Computed values

Formula & Space group & Theory & D$_{calc}$ [g cm⁻³] & Decomposition energy ΔE$_{d}$ (compound minus competing phases) [meV atom⁻¹] & Crystal binding energy relative to isolated atoms [eV per atom] & DOS(E$_{F}$) [per eV per atom] \\
\hline
Ir$_{3}$CoFe$_{3}$Mn & R$\bar{3}$m, no. 166 & DFT (r2SCAN) & 13.37 & 43 & 5.65 & 0.49 \\